First-principles data

Calculations on KB2NbO6 [#148] with SevenNet-l3i5 (machine-learned potential) yield a mean atomic volume of 13 Å^3/atom.

Calculations on ordered Cd0.25Mg0.75O [#115] with DFT (PBEsol) yield a conduction-band effective mass of 0.30 mₑ.

With hybrid DFT (HSE06), we obtain for tungsten diarsenide [#12] (ε_biax = +2.4% in the (010) plane, all other strains zero) a density of states within about 0.2 eV of the Fermi energy of 0.250 states/eV per atom, an energy difference ΔE with respect to the unstrained lattice of 25.41 meV per atom and an average in-plane normal stress (+ tensile, − compressive) of 9.492 GPa.

With N12, we obtain for AsOF [#166] a computed Eg of 3.2 eV.

Calculations on AgAsSnS4 [#74] with DFT (PBEsol) (remark: doubtful: the gap is so narrow that the bands may be inverted) yield a harmonic mean of the directional hole effective masses of 0.949 mₑ.

Calculations on MgCuNiAl [F-43m] with DFT (PBEsol) yield a mean atomic volume of 13 Å^3/atom.

Calculations on InAlO3 [#161] with DFT (PBEsol) yield a mean long-wavelength refractive index of 2.064.

Calculations on Ta2NbSi6 [#21] with hybrid DFT (HSE06) (remark: doubtful: it includes the strain energy of another functional's geometry) yield an E_f of -0.6 eV per atom.

Calculations on K2LaBiTe4 [#10] with DFT (r2SCAN) (remark: without LO-TO splitting) yield an ω_max(Γ) of 143 1/cm.

With DFT (r2SCAN), we obtain for Cd2SSe [P3m1] a mean atomic volume of 27 Å^3/atom.

With MACE-MPA-0 (machine-learned potential), we obtain for KLiCdO2 [#156] a mean atomic volume of 15 Å^3/atom.

With rVV10, we obtain for ordered GaTe0.5S0.5 [#186] (biaxially strained by +1.6% in the (0001) plane) a mean atomic volume of 28 Å^3/atom.

Calculations on PbSnSeS [#25] (biaxially strained by +3% in the (100) plane) with AM05 yield a mean atomic volume of 28 Å^3/atom.

With PET-MAD-S 1.6 (machine-learned potential), we obtain for ordered Ca0.5Sr0.5S0.5Te0.5 [#160] a VRH shear modulus G of 28.40 GPa, a Young's modulus (Voigt–Reuss–Hill average) of 70.56 GPa, an elastic constant C11 of 78.89 GPa, an elastic constant C12 of 25.52 GPa, an elastic constant C13 of 31.38 GPa and an elastic constant C33 of 76.13 GPa.

Calculations on LaCd [Cmcm] with WC yield a density of states within about 0.2 eV of the Fermi energy of 1.122 states/eV per atom and a mean carrier speed at the Fermi energy of 2.998 10⁵ m/s.

With rev-vdW-DF2, we obtain for Ag2NiO2 [R-3m] a density of states within about 0.2 eV of the Fermi energy of 0.532 states/eV per atom, a spin polarization near the Fermi level of 51.76 % and a maximum spin magnetic moment on a single atom of 0.421 μ_B.